First-principles data

Within GGA-PBE, FeMnAs [P-62m] ((10-10)-plane biaxial strain: -0.75%) is found to have a net magnetic moment μ of 1.5 μB per atom.
SnCdO3 [R3c] was studied in GGA-PBEsol (remark: without LO-TO splitting), where its ω_max(Γ) equals 676 cm^-1.